DFT results

Q: What does RPBE//r2SCAN+rVV10 give for the etch reaction HfF4(s) + 2 iPrOH(g) → HfF2(OiPr)2(g) + 2 HF(g) of bulk HfF4 [C2/c] (remark: only r2SCAN+rVV10 has a lab check's verdict)?
A: The overall reaction energy, normalized per atom removed is 1.42 eV.

Q: What does r2SCAN meta-GGA give for Ni-segregated Cu(111)/wz-AlN(0001̄) coincidence interface, N-terminated (lowest-energy site, one solute atom per 0.72 nm², 13:9 surface unit cell match, twist angle 13.9°, AlN strain -2.2% and -2.2%) (remark: an idealized interface, with no sites tried inside the AlN)?
A: The nearest Cu neighbor distance of the Ni solute is 2.47 angstrom, the Ni solute charge from Bader analysis is -0.12 e, the on-site moment of the Ni solute by Hirshfeld population analysis is 0.00 μ_B and the atomic volume of the Ni solute (Voronoi) is 11.1 Å^3.